DFT results

Compound & Space group & Method & High-frequency dielectric constant & Real part of the refractive index & Birefringence & R (below E_g) & High-frequency polarizability α_∞ [Å³ per formula unit] \\
\hline
Pt2In2O7 & Fd-3m & HSE & 6.07 & 2.46 & 0.000 & 0.179 & 18.7 \\